Computed values

formula  space group  functional  DOS within ~0.2 eV of E$_{F}$ [states/eV per atom]
LaIrPtSi$_{2}$  No. 129  LDA  0.365